Computed values

When the (100) surface plane of Ag2AlBSe4 in I-4 (14.4 Å thick film) is calculated with DFT-PBEsol, the ionization potential is 5.5 eV.
We ran HISS+SOC on a (010) surface slab of Rb2AgNbS4 (about 14 Å thick, with tellurium in place of the outermost sulfur) and found that its ionization potential is 5.4 eV.
When the (100) surface plane of NbVO5 in P4/nmm (16.9 Å thick film) is calculated with DFT-PBEsol, the ionization potential is 7.4 eV.
We ran HSE06+D3(BJ) on a two-dimensional structure of ordered Hf0.75Ti0.25S0.75Se1.25 in Pm (2 monolayers) and found that its ionization potential is 6.1 eV.
When the (100) surface of Ca2MgPAs in Cmc21 (8.4 Å film) is calculated with HISS, the ionization potential is 4.2 eV.
When the (110) surface plane of Mg3BN3 in P4/mmm (4.4 Å thick film) is calculated with HSE12s, the ionization potential is 4.8 eV.
When the (10-10) surface plane of Pb5CdS6 in P-3m1 (3.6 Å thick film) is calculated with DFT-r2SCAN, the ionization potential is 4.7 eV.
We ran MS1 on a two-dimensional structure of ordered TaWS3.5Se0.5 in Cm (1 layer thick) (remark: doubtful) and found that its ionization potential is 5.8 eV.